| crystal | case | functional | remark | ¹⁷O NMR quadrupolar coupling parameter C_Q [MHz] |
|---|---|---|---|---|
| am-InGaZnO4 | O atom (bonded to 1 In, 2 Ga and 1 Zn; 2.70 Å from the defect) at interstitial H (charge -1; as H on metal; nearest metals Ga at 1.6 Å, In at 2.5 Å, In at 2.8 Å, In at 3.1 Å and Ga at 3.2 Å) | LAK on r2SCAN geometries | such values missed their lab check; a learned potential made the glass; usually not the lowest form at this charge; the sign means little, as η is near 1 | -1.76 |